SevenNet-0 (machine-learned potential) gives neutral interstitial magnesium in Mg₃Ga [P6̄m2, no. 187] (48-atom cell, Mg-rich) a formation energy of 0.20 eV.